compound & space group & method & remark & result \\
\hline
orthorhombic GeHfSiTi & Pmm2 & DFT (PBE) & - & DOS within ~0.2 eV of E$_{F}$ 0.518 states/eV per atom \\
orthorhombic C$_{3}$HfSi$_{2}$ & Cmc2$_{1}$ & DFT (PBE) & doubtful: the gap is so narrow that the bands may be crossed or inverted & theoretical smallest direct gap 0.123 eV \\